Computed values

Formula  Symmetry  Case  Method  Remark  Result
Ge$_{3}$Nb$_{2}$Si$_{3}$Ti  C2  -  PBEsol+DMFT  -  maximum long-time d-shell magnetic moment in the paramagnetic phase 0.082 μB; instantaneous d-shell moment (maximum over sites) 1.719 μB; mass enhancement factor 1.081
FeLiMgO$_{3}$  Imm2  under uniaxial strain of +0.75% in the [001] direction  PBEsol+DMFT  -  maximum long-time d-shell magnetic moment in the paramagnetic phase 4.703 μB; instantaneous d-shell moment (maximum over sites) 4.729 μB
CoMn$_{2}$NbO$_{6}$  P1  -  PBEsol+DMFT  -  maximum long-time d-shell magnetic moment in the paramagnetic phase 4.813 μB; instantaneous d-shell moment (maximum over sites) 4.832 μB
Co$_{2}$Ga$_{2}$IrMn$_{2}$Pd  Pmmm  -  PBEsol+DMFT  -  maximum long-time d-shell magnetic moment in the paramagnetic phase 3.716 μB; instantaneous d-shell moment (maximum over sites) 3.847 μB
AuNi2InSn4  P-3m1  -  PBEsol+DMFT  -  maximum long-time d-shell magnetic moment in the paramagnetic phase 0.034 μB; instantaneous d-shell moment (maximum over sites) 0.945 μB; mass enhancement factor 1.093
Co$_{2}$FeGa  P4/mmm  -  PBEsol+DMFT  -  maximum long-time d-shell magnetic moment in the paramagnetic phase 2.467 μB; instantaneous d-shell moment (maximum over sites) 2.697 μB
manganese disulfide (MnS$_{2}$)  P6$_{3}$mc  biaxial ε$_{∥}$ = -3.6%, (0001) plane  PBEsol+DMFT  -  maximum long-time d-shell magnetic moment in the paramagnetic phase 2.624 μB; instantaneous d-shell moment (maximum over sites) 2.965 μB
In2MnZnF6  Fm-3m  -3% uniaxial strain along [110]  PBEsol+DMFT  -  maximum long-time d-shell magnetic moment in the paramagnetic phase 4.903 μB; instantaneous d-shell moment (maximum over sites) 4.912 μB
TiAl3-type Pt$_{3}$V  -  -  PBEsol+DMFT  -  maximum long-time d-shell magnetic moment in the paramagnetic phase 0.654 μB; instantaneous d-shell moment (maximum over sites) 1.978 μB; mass enhancement factor 1.400
barium iron niobate (Ba$_{2}$FeNbO$_{6}$)  Fm-3m  -  PBEsol+DMFT  not the ground state  maximum long-time d-shell magnetic moment in the paramagnetic phase 4.702 μB; instantaneous d-shell moment (maximum over sites) 4.730 μB
La2Mo2C3  C2/m  -  PBEsol+DMFT  -  maximum long-time d-shell magnetic moment in the paramagnetic phase 0.036 μB; instantaneous d-shell moment (maximum over sites) 1.724 μB; mass enhancement factor 1.044
Mn5B2Sn  I4/mcm  -  PBEsol+DMFT  -  maximum long-time d-shell magnetic moment in the paramagnetic phase 1.554 μB; instantaneous d-shell moment (maximum over sites) 2.386 μB
monoclinic VReS4  Cm, No. 8  4 GPa  PBEsol+DMFT  -  maximum long-time d-shell magnetic moment in the paramagnetic phase 0.097 μB; instantaneous d-shell moment (maximum over sites) 1.749 μB; mass enhancement factor 1.059
Al$_{3}$Co$_{4}$Nb  P4/mmm  -  PBEsol+DMFT  -  maximum long-time d-shell magnetic moment in the paramagnetic phase 0.136 μB; instantaneous d-shell moment (maximum over sites) 1.727 μB; mass enhancement factor 1.342
AgCoInMg  P-42m  -  PBEsol+DMFT  -  maximum long-time d-shell magnetic moment in the paramagnetic phase 1.068 μB; instantaneous d-shell moment (maximum over sites) 1.588 μB; mass enhancement factor 2.588
Sn3CuNi2  R-3c  on the lattice of Sn3CuAg2  PBEsol+DMFT  -  maximum long-time d-shell magnetic moment in the paramagnetic phase 0.122 μB; instantaneous d-shell moment (maximum over sites) 1.003 μB; mass enhancement factor 1.355
SrRuTeO6  P312  -2.25% biaxial strain in the (0001) plane  PBEsol+DMFT  -  maximum long-time d-shell magnetic moment in the paramagnetic phase 1.711 μB; instantaneous d-shell moment (maximum over sites) 2.062 μB
NiSi$_{4}$TiW$_{2}$  Pm  -  PBEsol+DMFT  -  maximum long-time d-shell magnetic moment in the paramagnetic phase 0.130 μB; instantaneous d-shell moment (maximum over sites) 1.624 μB; mass enhancement factor 1.057
Ag$_{6}$HfMg$_{3}$Ti$_{2}$  Cmmm  under uniaxial strain of +1% in the [100] direction  PBEsol+DMFT  -  maximum long-time d-shell magnetic moment in the paramagnetic phase 0.775 μB; instantaneous d-shell moment (maximum over sites) 1.815 μB; mass enhancement factor 1.540
2H-niobium disulfide  -  under uniaxial strain of -0.75% in the [1-100] direction  PBEsol+DMFT  -  maximum long-time d-shell magnetic moment in the paramagnetic phase 0.239 μB; instantaneous d-shell moment (maximum over sites) 1.691 μB; mass enhancement factor 1.164
Ba$_{2}$Fe$_{2}$H$_{2}$OSe$_{2}$  I4/mmm  -  PBEsol+DMFT  -  maximum long-time d-shell magnetic moment in the paramagnetic phase 3.816 μB; instantaneous d-shell moment (maximum over sites) 3.843 μB
Sc3Co2Zn  P4/mmm  -  PBEsol+DMFT  -  maximum long-time d-shell magnetic moment in the paramagnetic phase 0.229 μB; instantaneous d-shell moment (maximum over sites) 1.429 μB; mass enhancement factor 1.352
Cr$_{2}$GeMnS$_{6}$  R3  R3 ordering, 25% unlike pairs  PBEsol+DMFT  -  maximum long-time d-shell magnetic moment in the paramagnetic phase 4.281 μB; instantaneous d-shell moment (maximum over sites) 4.350 μB
Al$_{10}$MoNb$_{2}$Pt$_{2}$W  Fmm2  P = 5 GPa  PBEsol+DMFT  -  maximum long-time d-shell magnetic moment in the paramagnetic phase 0.128 μB; instantaneous d-shell moment (maximum over sites) 1.729 μB; mass enhancement factor 1.064